Simulation summary

* threefold-coordinated N with a dangling bond (bonded to three Ga) near the HfO2/GaN(0001) interface, d = 1.3 Å into GaN, interface 2: N-polar GaN(000-1)/HfO2: HSE (remark: one site in one model) total spin moment in charge state -1 0.00 Bohr magnetons, shortest bond length of the N atom, to Ga, charge state -1 1.848 Å, intrinsic atomic orbital (IAO) partial charge of N in charge state -1 -0.93 e